Compound & System & Functional & Remark & Result \\
\hline
Si(100)-(2×1), with one H on each dimer atom, carrying the product of Si-H* + Mo(NMe2)4 → Si-Mo(NMe2)3* + HNMe2 & reaction Mo(NMe2)3* + H2 → MoH(NMe2)2* + HNMe2, supercell area 1.18 nm², p$_{gas}$ = 10 Pa & transition-state theory on rev-vdW-DF2//r2SCAN+rVV10 & not checked against measurements; a lower path may exist; the precursor's own reaction is doubtful & Arrhenius activation energy of the reaction from the adsorbed state (250 °C) 1.08 eV; log10 of the rate constant of the reaction from the adsorbed state in s⁻¹ (250 °C) 3.4; log10 of the reverse rate constant in s⁻¹ (250 °C) 9.0; log10 of the reaction probability per collision (250 °C) -11.1 \\
methylated a-SiO$_{2}$ (SiOCH model) with 2.8 Si-CH$_{3}$ and 1.4 OH per nm² & reaction O-H* + Ru(acac)2(CO)2 → O-Ru(acac)(CO)2* + Hacac (Ru(acac)2(CO)2 = bis(acetylacetonato)dicarbonylruthenium) at a full inhibitor layer of acetic acid (bound by AcOH + OH* → C2H3O2* + H2O; 0.7 per nm²), supercell area 1.45 nm², p$_{gas}$ = 10 Pa & transition-state theory on HSE06-D3(BJ)//r2SCAN+rVV10 & not checked against measurements; crowded by its periodic images; from a constrained structure, not a true saddle; one patch of a glass that a learned potential made; the slab may have a lower form; the top may be a constrained point on the way into the layer; with estimated vibrations & Arrhenius activation energy of the reaction from the adsorbed state (250 °C) 2.02 eV; log10 of the rate constant of the reaction from the adsorbed state in s⁻¹ (250 °C) -7.8 \\
bare Cu(111) & reaction Ru(EtCp)(dmpd) → C14H19Ru* + H* (by C-H scission; Ru(EtCp)(dmpd) = (2,4-dimethylpentadienyl)(ethylcyclopentadienyl)ruthenium) at a full inhibitor layer of butanethiol (bound by BuSH → C4H9S* + ½ H2; 6.1 per nm²), 1.48 nm² cell, gas at 10 Pa & transition-state theory on optB88-vdW//r2SCAN+rVV10 & not checked against measurements; a surface atom is drawn up, over an unknown barrier; from a constrained structure, not a true saddle; includes a rearrangement of the surface; the inhibitors move aside, over an unknown barrier; with estimated vibrations & Arrhenius activation energy of the reaction from the adsorbed state (250 °C) 3.65 eV; log10 of the rate constant of the reaction from the adsorbed state in s⁻¹ (250 °C) -21.1; log10 of the reaction probability per collision (250 °C) -35.3 \\
clean Mo(110) & reaction Al(iBu)3 → C12H26Al* + H* (by C-H scission; Al(iBu)3 = triisobutylaluminium) at a full inhibitor layer of butanethiol (bound by BuSH → C4H9S* + ½ H2; 5.9 per nm²), less one molecule per cell,, supercell area 1.54 nm², p$_{gas}$ = 10 Pa & transition-state theory on r2SCAN+rVV10 & not checked against measurements; an unconfirmed saddle; with estimated vibrations & Arrhenius activation energy of the reaction from the adsorbed state (250 °C) 1.16 eV; log10 of the prefactor of the reaction from the adsorbed state in s⁻¹ (250 °C) 11.9; log10 of the rate constant of the reaction from the adsorbed state in s⁻¹ (250 °C) 0.7; log10 of the reverse rate constant in s⁻¹ (250 °C) 5.0; log10 of the reaction probability per collision (250 °C) -13.6 \\
amorphous Si3N4 with 4.3 NH2 and 4.3 NH per nm² & reaction N-H* + Hf(NMe2)4 → N-Hf(NMe2)3* + HNMe2 (Hf(NMe2)4 = tetrakis(dimethylamido)hafnium) at a full inhibitor layer of benzoic acid (bound by PhCOOH + NH2* → C7H5O2* + NH3; 4.3 per nm²), less one molecule per cell,, 1.16 nm² cell, gas at 10 Pa & transition-state theory on ωB97M-V//r2SCAN+rVV10 & not checked against measurements; a higher saddle may lie on the way; its edge-sharing tetrahedra may be unusually reactive; one patch of a glass that a learned potential made; the slab has a lower form; with estimated vibrations & Arrhenius activation energy of the reaction from the adsorbed state (250 °C) 3.35 eV; log10 of the rate constant of the reaction from the adsorbed state in s⁻¹ (250 °C) -23.7; log10 of the reverse rate constant in s⁻¹ (250 °C) 5.9; log10 of the reaction probability per collision (250 °C) -36.0 \\
bare Ru(10-10) & reaction MoO2Cl2 → MoO2Cl* + Cl* at a full inhibitor layer of aniline (bound by aniline → C6H6N* + ½ H2; 3.3 per nm²), less one molecule per cell,, 0.92 nm² cell, gas at 10 Pa & transition-state theory on r2SCAN+rVV10 & not checked against measurements; from a constrained structure, not a true saddle; r2SCAN+rVV10's magnetism here may be an artefact; with estimated vibrations & Arrhenius activation energy of the reaction from the adsorbed state (400 °C) 0.60 eV; log10 of the prefactor of the reaction from the adsorbed state in s⁻¹ (400 °C) 13.2; log10 of the rate constant of the reaction from the adsorbed state in s⁻¹ (400 °C) 8.7; log10 of the reverse rate constant in s⁻¹ (400 °C) 12.5; log10 of the forward rate per site in s⁻¹, ignoring the reverse reaction (400 °C) 4.2 \\
hydroxylated rutile-type SnO$_{2}$(110) with 4.7 μ1-OH and 4.7 μ2-OH per nm² & reaction O-H* + RuCp2 → O-Ru(C5H5)* + CpH (RuCp2 = bis(cyclopentadienyl)ruthenium), supercell area 1.29 nm², p$_{gas}$ = 10 Pa & transition-state theory on HSE06-D3(BJ)//r2SCAN+rVV10 & r2SCAN+rVV10 missed its lab check on sticking probabilities; an electron probably moves on adsorption; other bonds change too; sensitive to the slab's thickness & Arrhenius activation energy of the reaction from the adsorbed state (250 °C) 1.85 eV; log10 of the rate constant of the reaction from the adsorbed state in s⁻¹ (250 °C) -5.4 \\
TiN(100) (clean surface) & reaction [C2H3O2]* + Mo(CO)6 → [C2H3O2]Mo(CO)5* + CO at a full inhibitor layer of acetic acid (bound by AcOH → C2H3O2* + ½ H2; 5.6 per nm²), supercell area 1.78 nm², p$_{gas}$ = 10 Pa & transition-state theory on rev-vdW-DF2//r2SCAN+rVV10 & not checked against measurements; other bonds change too; with estimated vibrations & Arrhenius activation energy of the reaction from the adsorbed state (250 °C) 2.33 eV; log10 of the rate constant of the reaction from the adsorbed state in s⁻¹ (250 °C) -11.8; log10 of the reverse rate constant in s⁻¹ (250 °C) 5.8; log10 of the reaction probability per collision (250 °C) -25.8 \\
clean W(110) & reaction [C3H5O]* + HfCl4 → Cl* + [C3H5O]HfCl3 at a full inhibitor layer of acetone (bound by acetone → C3H5O* + ½ H2; 4.7 per nm²), supercell area 1.48 nm², p$_{gas}$ = 10 Pa & transition-state theory on rev-vdW-DF2//r2SCAN+rVV10 & not checked against measurements; from a constrained structure, not a true saddle; the top may be a constrained point on the way into the layer; with estimated vibrations & Arrhenius activation energy of the reaction from the adsorbed state (250 °C) 0.09 eV; log10 of the rate constant of the reaction from the adsorbed state in s⁻¹ (250 °C) 10.4; log10 of the reaction probability per collision (250 °C) -3.5 \\
disordered RuO2 layer on Ru(0001), with 3.8 OH per nm² (a model of ruthenium's native oxide), carrying the product of O-H* + MoO2Br2 → O-MoO2Br* + HBr & reaction MoO2Br* + H2 → MoHO2* + HBr, supercell area 1.57 nm², p$_{gas}$ = 10 Pa & transition-state theory on optB88-vdW//r2SCAN+rVV10 & not checked against measurements; its electronic state is in doubt; one patch of a glass that a learned potential made & Arrhenius activation energy of the reaction from the adsorbed state (250 °C) 1.38 eV; log10 of the rate constant of the reaction from the adsorbed state in s⁻¹ (250 °C) -3.3; log10 of the reverse rate constant in s⁻¹ (250 °C) 9.6; Arrhenius activation energy of desorption of the gaseous product (250 °C) 0.29 eV; log10 of the rate constant of desorption of the gaseous product in s⁻¹ (250 °C) 12.3; log10 of the reaction probability per collision (250 °C) -15.8 \\
clean CoSi$_{2}$(111) terminated by a Si-Co-Si trilayer & reaction Ru(tmm)(CO)3 → Ru(tmm)(CO)2* + CO* (Ru(tmm)(CO)3 = tricarbonyl(trimethylenemethane)ruthenium) at a full inhibitor layer of aniline (bound by aniline → C6H6N* + H*; 3.6 per nm²), supercell area 1.10 nm², p$_{gas}$ = 10 Pa & transition-state theory on r2SCAN+rVV10 & not checked against measurements; a structure isn't fully relaxed; an upper limit; from a constrained structure, not a true saddle; the true top may be higher; with estimated vibrations & Arrhenius activation energy of the reaction from the adsorbed state (250 °C) 1.99 eV; log10 of the prefactor of the reaction from the adsorbed state in s⁻¹ (250 °C) 10.7; log10 of the rate constant of the reaction from the adsorbed state in s⁻¹ (250 °C) -8.5; log10 of the reaction probability per collision (250 °C) -21.0 \\
bare noncrystalline HfO$_{2}$ & reaction Ru(tmm)(CO)3 → Ru(tmm)(CO)2* + CO (Ru(tmm)(CO)3 = tricarbonyl(trimethylenemethane)ruthenium) at a full inhibitor layer of aniline (bound by aniline → C6H6N* + H*; 1.7 per nm²), supercell area 1.19 nm², p$_{gas}$ = 10 Pa & transition-state theory on optB88-vdW//r2SCAN+rVV10 & not checked against measurements; an unconfirmed saddle; one patch of a glass that a learned potential made; with estimated vibrations & Arrhenius activation energy of the reaction from the adsorbed state (250 °C) 1.85 eV; log10 of the rate constant of the reaction from the adsorbed state in s⁻¹ (250 °C) -5.2; log10 of the reverse rate constant in s⁻¹ (250 °C) 7.1; log10 of the reaction probability per collision (250 °C) -14.9 \\